DFT results

tetragonal CuNiP [P4/nmm, #129] by PET-OMat-S (machine-learned potential) → elastic constant C44 1.58 GPa, Poisson's ratio (Hill average) 0.454
hexagonal YHfNi4Ga2 [P-6m2, #187] by SevenNet-l3i5 (machine-learned potential) → elastic constant C44 40.36 GPa, Poisson's ratio (Hill average) 0.364, longitudinal speed of sound in a polycrystal 4.628 km/s, transverse speed of sound in a polycrystal 2.140 km/s, elastic Debye temperature 287.7 K
rhombohedral Lu2ScBiO6 [R3, #146] by MACE-MPA-0+D3(BJ) (machine-learned potential) → elastic constant C44 64.76 GPa, Poisson's ratio (Hill average) 0.319, longitudinal speed of sound in a polycrystal 5.247 km/s, transverse speed of sound in a polycrystal 2.704 km/s, elastic Debye temperature 376.2 K
tetragonal HfRu2Ge [P4/mmm, #123] by PBEsol → elastic constant C44 101.5 GPa, Poisson's ratio (Hill average) 0.313, longitudinal speed of sound in a polycrystal 5.348 km/s, transverse speed of sound in a polycrystal 2.788 km/s, elastic Debye temperature 378.4 K